When ZrNiAl3 in P21/m is calculated with r2SCAN meta-GGA, the nearest neighbours (Ni–Al) is 2.32 Å and the nearest neighbours (Zr–Al) is 2.88 Å.